DFT results

Calculations on Cd<sub>4</sub>Zn<sub>4</sub>S<sub>3</sub>Se<sub>5</sub> (space group No. 156) with rev-vdW-DF2 yield an energy of formation of -0.67 eV per atom. With GGA-PBEsol, we obtain for a Cl substitutional on O (3-fold site) in InMn<sub>2</sub>GaO<sub>6</sub> (space group No. 146) (on 1 of 24 sublattice sites) a calculated gap between filled and empty levels of 0.000 eV. Calculations on In substituting for Cd in CdZn3Se2Te2 (space group P3m1) (1 in 4) with WC (remark: doubtful: it includes the strain energy of another functional's geometry) yield a substitution energy of 0.67 eV. With HISS, we obtain for the (100) surface of InGa4P4Sb (space group Imm2) (6.0 Å film) an electron affinity of 4.60 eV. Calculations on the neutral Al vacancy (next to 4 Al and 10 Mo) in Mo<sub>4</sub>Al<sub>3</sub> (space group No. 139) (Al-rich environment, 35 atoms per supercell) with r²SCAN yield a defect formation energy of 3.43 eV. Calculations on the (100) facet of HfTiV<sub>2</sub>O<sub>8</sub> (space group No. 65) (slab thickness = 9.7 Å) with r²SCAN yield a density of states within about 0.2 eV of the Fermi level of 0.095 states/eV per atom, a spin polarisation near the Fermi level of 100 % and a largest spin moment on one atom of 0.916 μB. Calculations on CsYbI<sub>3</sub> (space group No. 62) with HSE (remark: doubtful) yield a lattice constant a of 8.847 Å and a lattice constant b of 12.41 Å. With PBEsol+D3, we obtain for the (010) facet of MgCu<sub>2</sub>SiSSe<sub>3</sub> (space group No. 8) (slab thickness = 4.0 Å) (remark: doubtful: it includes the strain energy of another functional's geometry) a surface energy of 0.75 J/m². Calculations on GaAlTeS (space group No. 156) with r2SCAN+D3(BJ) yield a lattice constant a of 3.839 Å and a lattice constant c of 8.156 Å. With AM05, we obtain for a W substitutional on Sr (5-fold site) in Sr<sub>5</sub>O<sub>4</sub> (space group No. 87) (on 1 of 20 sublattice sites) (remark: doubtful: the moment doesn't fit the electron count, so bands are partly filled on this k-mesh) a net spin moment of the cell of 3.341 μB and a largest spin moment on one atom of 1.830 μB. Calculations on ZrNbO<sub>4</sub> (space group No. 12) with HSE (remark: doubtful: it includes the strain energy of another functional's geometry) yield an energy of formation of -3.04 eV per atom. Calculations on the (11-20) facet of BaPdAs (space group No. 187) (slab thickness = 6.5 Å) with rev-vdW-DF2 yield a surface energy of 0.92 J/m².